| formula | system | method | remark | result |
|---|---|---|---|---|
| amorphous-phase InGaZnO$_4$ | O atom (bonded to 1 Ga and 3 Zn; 2.44 Å from the defect) at an O vacancy holding one H (charge -1; as H on metal; the missing O was bonded to 3 In and 1 Zn; nearest metals Zn at 1.5 Å, Zn at 1.7 Å, Zn at 1.8 Å, Zn at 2.4 Å and Zn at 3.2 Å) | r2SCAN | not checked against measurements; a learned potential made the glass; metals trap two of the electrons, and in HSE06 such forms are almost never as stable as charge +1; includes a lasting rearrangement of the glass; without the cell's charged background, about 0.2 eV higher per unit of positive charge; with the core hole its sign may differ | initial-state oxygen 1s core-electron binding energy minus its mean value in the film without defects 0.87 eV; initial-state chemical shift of the O 1s XPS binding energy from the same atom's defect-free value 0.40 eV |
| amorphous SiO2 with 4.1 OH per nm² | Mo(CO)6 adsorbed on a full inhibitor layer of 2,2,6,6-tetramethyl-3,5-heptanedione (enol) (bound by Hthd + OH* → C11H19O2* + H2O; 1.4 per nm²), 1.45 nm² cell | transition-state theory on ωB97M-V//r2SCAN+rVV10 | not checked against measurements; one patch of a glass that a learned potential made; the reference layer relaxed to a lower form; the slab has a lower form; with estimated vibrations | Arrhenius parameter E$_a$ of molecular desorption at 250 °C 0.53 eV; log10 of the rate constant for non-dissociative desorption in s⁻¹ at 150 °C 10.0; log10 of the rate constant for non-dissociative desorption in s⁻¹ at 250 °C 11.3; log10 of the rate constant for non-dissociative desorption in s⁻¹ at 350 °C 12.1 |